DFT results

1. InAlO₃ in Cc, No. 9, +3% [010] uniaxial strain: PET-MAD-S 1.6+D3(BJ) (machine-learned potential) atomic volume 14.9 A^3/atom
2. SrCaRu₂O₆ in I4̄2m, No. 121: PBEsol atomic volume 11.6 A^3/atom